Computed values

hydroxylated (010) surface of β-Ga2O3 with OH densities of 5.8 nm⁻² (terminal) and 5.8 nm⁻² (bridging), Cl atom (in AlCl2; bonded to Al) of the adsorbed product of the step O-H* + AlCl3 → O-AlCl2* + HCl, areal coverage of 0.73 per square nanometer
functional: PBEsol ΔSCF on r2SCAN+rVV10 geometries
remark: its lab check passed, but had no case like this; the product may have lower forms
Cl 2p3/2 core-level binding energy (CLBE, from the surface's pre-adsorption vacuum level, aligned to one measured peak): 203.38 eV

RhAl in Pm-3m, He_i, lowest-energy site, He coordinated by 1 Al and 1 Rh
functional: r²SCAN
q_Bader(He): -0.17 e
QTAIM atomic basin volume of He: 3.8 Å^3

an extra Mo atom in amorphous SrTiO3, Fermi level at mid-gap
functional: r²SCAN
remark: not checked against measurements; a learned potential made the glass
ground-state charge state: 4 e

atomic I adsorbed on Si-terminated tetragonal MoSi2(112) precovered with 4.0 PF3 per nm², 1.24 nm² cell
functional: rev-vdW-DF2
remark: this method missed its lab check on clean surfaces; the layer rearranges into a lower form than its reference; an adsorbed state may be short-lived; the layer has a lower arrangement that the search missed; the search may have missed a lower arrangement of the layer
binding energy to the surface (negative if bound): -2.78 eV

zinc blende ZnSe, Bi_Se
functional: r2SCAN with HSE06 band edges
remark: spin-orbit coupling matters here, and is left out; a charge may not be stable; the host's gap may be too narrow; this method missed its lab check
(1+/2+) thermodynamic transition level above the valence band edge: 0.05 eV
(1+/2+) thermodynamic transition level below the conduction band edge: 2.37 eV

*HCOOH → *COOH + *H on Ru(0001) predosed with oxygen to 9.8 atoms nm⁻², lateral cell area: 1.02 nm²
functional: r2SCAN+rVV10//rev-vdW-DF2
remark: not checked against measurements
reaction energy relative to isolated adsorbed species, without coadsorbate interactions: 0.17 eV

bare tetragonal SrTiO3(001), SrO-ended, ordered monolayer of the phosphonic acid C12H27O3P (R-PO(OH)2 → RPO3H* + H*, R = dodecyl, H* on a surface anion), 2.2 molecules per nm², 2 per cell
functional: r2SCAN+rVV10 on rev-vdW-DF2 geometries
remark: not checked against measurements; protons moved, so the layer isn't quite the equation's product; includes a rearrangement of the surface
grafting energy per molecule from the vapour onto the ungrafted surface (favourable when negative): -4.44 eV

the reaction Sc(MeCp)3(g) + 1/3 Si3H8(g) → ScSi(s) + 3 cyclo[C(CH2)CHCHCHCH](g) + 17/6 H2(g)
functional: ωB97M-V with measured sublimation enthalpies and rev-vdW-DF2's formation energy of the solid
remark: this method missed its lab check
heat of reaction at 298 K (ΔH): 5.25 eV

4H-SiC, Ge_Si-V_C associate, at the h site of Si and the k site of C, spin moment 1 μB in charge state -1 and 0 μB in charge state -2
functional: HSE06
remark: such barriers missed their lab check, and real ones can be far lower
classical electron capture barrier at charge -1 from the configuration coordinate diagram: 0.04 eV
Marcus barrier for conduction-band electron capture by the -1 charge state: 0.03 eV
non-radiative hole-capture barrier by Marcus theory, starting from charge state -2: 1.69 eV

step in which adsorbed PtF2 and adsorbed H react to give adsorbed PtF and adsorbed HF on Pt(111)
functional: optB88-vdW//rev-vdW-DF2
remark: the same calculation in rev-vdW-DF2 missed its lab check; the path may rise further; only an estimate, as no saddle converged
activation barrier from reactants adsorbed at infinite separation: 0.17 eV

CoSi2(111) (bare, Si-Co-Si termination), surface Co atom (bonded to 7 Si, and to In of the adsorbate; 0.6 Å below the adsorbate-free surface's top heavy atom; one of 3 alike) beside reacted InMe3 (split into CH3In (on Co and Si), CH3 (on Co and Si) and CH3 (on Si)), areal coverage of 0.91 per square nanometer
functional: PBEsol ΔSCF on r2SCAN+rVV10 geometries
remark: its lab check passed, but had no case like this; other products may be lower
EB(Co 2p3/2) − EB(substrate Co 2p3/2): -0.21 eV

PtHCl(CO)2 + SiH4 → PtH2(CO)2 + SiH3Cl (gas-phase ligand exchange)
functional: ωB97X-D3(BJ)
entropy of the singlet transition state for step 2 of 2 relative to the separated reactants at 298 K and 1 bar: -118.1 J/(mol K)
ΔE_ZPE (separated reactants → transition state of singlet step 2 of 2): 0.7 kJ mol⁻¹

a-In–Ga–Zn–O with cation ratio In:Ga:Zn = 1:1:4, In atom (bonded to 5 O; 3.03 Å from the defect) at an O vacancy (charge +2; the missing O was bonded to 1 In and 2 Zn; nearest metals Zn at 1.9 Å, Zn at 2.2 Å, Zn at 2.6 Å, In at 3.0 Å and In at 3.4 Å)
functional: r²SCAN
remark: such values missed their lab check, which had only other elements; a learned potential made the glass
¹¹⁵In nuclear quadrupole coupling constant (C_Q): 205 MHz
electric field gradient asymmetry parameter: 0.57

otherwise clean InAs(001)-β2(2×4) surface, reaction AsH2C(CH3)3(g) + CH3* → AsHC(CH3)3* + CH4(g) (exchange with a surface group; the molecule's H atom bonds to the surface group's C atom, and the rest of the molecule stays on the surface) at a surface In atom at the trench's edge, neighbouring As site occupied by H, cell area 2.96 nm²
functional: r2SCAN+rVV10
remark: not checked against measurements
activation barrier relative to the adsorbed state: 1.31 eV
TS energy vs. separated reactants: 0.34 eV
reverse barrier height with respect to the products in their adsorbed state: 1.37 eV

amorphous ternary oxide containing indium and gallium in a mole ratio of 3 to 1, O atom (bonded to 3 In; 2.92 Å from the defect) at an O vacancy holding one H (charge +1; as H on metal; the missing O was bonded to 3 In and 1 Ga; nearest metals In at 2.0 Å, In at 2.4 Å, Ga at 2.5 Å, In at 2.6 Å and In at 2.8 Å)
functional: r²SCAN
remark: not checked against measurements; a learned potential made the glass; includes a lasting rearrangement of the glass; without the cell's charged background, about 0.2 eV higher per unit of positive charge; with the core hole its sign may differ
initial-state chemical shift of the O 1s binding energy from its mean in the defect-free film: -0.35 eV
ΔEB(O 1s, initial state) with respect to the same site in the defect-free cell: 0.21 eV

amorphous In-Ga-Zn oxide (In:Ga:Zn = 10:1:1), O atom (neighbours In at 2.05 Å (which has 5 O), In at 2.07 Å (6 O), In at 2.12 Å (5 O)), defect-free, quenched sample 5, 1 eV broadening, energy scale calibrated to ZnO's measured peak
functional: r2SCAN with half a core hole
remark: such values missed their lab check; a learned potential made the glass
oxygen K-edge XAS onset (0.25 Mb cross-section threshold): 531.56 eV
centroid energy of the O K-edge absorption spectrum between 528 and 548 eV: 538.38 eV
energy of the 1st of 2 peaks in the oxygen K-edge X-ray absorption spectrum: 534.6 eV
position of the 2nd of 2 oxygen K-edge absorption peaks: 539.8 eV

the gas-phase dissociation MoCl5(OSiMe3) → MoCl5 + OSiMe3
functional: PBE0-D3(BJ)//ωB97X-D3(BJ)
remark: not checked against measurements
energy required to break the bond at T = 0 K: 2.50 eV

bare Ge(100), with buckled dimers (p(2×2)), reaction Ti(NMe2)4 → Ti(NMe2)3* + NMe2* (dissociative adsorption), 1.28 nm² cell
functional: HSE06-D3(BJ)//r2SCAN+rVV10
remark: not checked against measurements; a more strongly bound state lies off this path
energy of adsorption before reaction, with negative values for bound states: -1.88 eV

α-GaN, Mn_Ga-P_N associate, charge +2, spin 1, about C3v symmetry, nucleus: Mn with 3 N at 1.80 Å and 1 P at 2.16 Å, part of the defect and with the most spin
functional: r2SCAN on HSE06 geometries
spin-up minus spin-down electron count in the atom's Voronoi cell: 2.046 electrons

a-Al2O3 functionalized with OH at 7.2 groups/nm², surface Al atom (bonded to 5 O, and to O of the adsorbate; 1.8 Å below the adsorbate-free surface's top heavy atom) beside intact adsorbed 2,2,6,6-tetramethyl-3,5-heptanedione (enol), areal coverage of 0.45 per square nanometer
functional: r2SCAN ΔSCF on r2SCAN+rVV10 geometries
remark: its lab check passed, but had no case like this; one small patch, and a learned potential made the glass; the surface is metastable, as it has a lower form; its calibration, in a metal, may not carry over
Al 2p3/2 core-level binding energy (CLBE, from the surface's pre-adsorption vacuum level, aligned to one measured peak): 80.04 eV

zinc-blende GaAs in F-43m, interstitial W, net spin 1 μB at charge +1 and 0 μB at charge 0
functional: DD-r2SCAN
remark: such values missed their lab check
vertical luminescence energy for conduction-band electron capture, initial defect charge +1: 0.25 eV
vertical defect-to-conduction-band transition energy, initial charge 0: 0.60 eV
vertical emission energy for recombination of a valence band hole with the defect in charge state 0: 0.75 eV
vertical photoionization energy for hole emission from charge state +1: 1.10 eV

Si in P6_3/mmc, hexagonal-diamond structure, in shear on (0001) along [1-100], other stresses relaxed
functional: r²SCAN
d_min(Si–Si) at peak stress (neighbor pairs of the unstrained lattice): 2.3 Å
longest Si–Si bond length at peak stress (bonds as defined in the unstrained crystal): 2.43 Å

amorphous ternary oxide containing indium and gallium in a mole ratio of 1 to 2, O atom (neighbours Ga at 1.85 Å (which has 4 O), Ga at 1.98 Å (5 O), In at 2.13 Å (5 O); 3.13 Å from the defect) at an O vacancy (charge 0; the missing O was bonded to 4 In; nearest metals In at 1.9 Å, In at 2.1 Å, In at 2.2 Å, Ga at 3.3 Å and In at 3.6 Å), convolved with a 1 eV broadening function, energies calibrated on the observed peak of ZnO
functional: r2SCAN with a full core hole
remark: not checked against measurements; a learned potential made the glass
cross section at the 1st of 4 maxima in the O K-edge NEXAFS spectrum: 0.98 Mb
oxygen K-edge photoabsorption cross section at peak 2 of 4: 1.06 Mb
maximum cross-section of the 3rd of 4 peaks in the O K-edge absorption spectrum: 0.49 Mb
O K-edge NEXAFS peak height (absolute cross section, 4th of 4 peaks): 0.42 Mb

gaseous HfH, name: hafnium monohydride
functional: binary-encounter-Bethe (BEB) theory on G0W0 levels//ωB97X-D3(BJ)
remark: not checked against measurements
total cross section for ionization by electron impact at 50 eV: 7.85 Å²
total cross section for ionization by electron impact at 70 eV: 7.44 Å²
total cross section for ionization by electron impact at 100 eV: 6.68 Å²
total cross section for ionization by electron impact at 200 eV: 4.81 Å²
total cross section for ionization by electron impact at 500 eV: 2.65 Å²
total cross section for ionization by electron impact at 1000 eV: 1.57 Å²